Calculated properties

Formula	Case	Method	Shortest Mo_ads–Mo_surf distance [Å]	d_min(C–Mo), adsorbate C to surface Mo [Å]	d_min(H–Mo), adsorbate H to surface Mo [Å]	d_min(O–Mo), adsorbate O to surface Mo [Å]	Maximum C-C bond length within the adsorbate [Å]	Longest intra-adsorbate Mo-O bond length [Å]
MoO2(CH3C(O)CHC(CH2)O)(acac) adsorbed on Mo(321)	acac: acetylacetonate	rev-vdW-DF2	2.62	2.23	2.06	1.93	1.52	2.16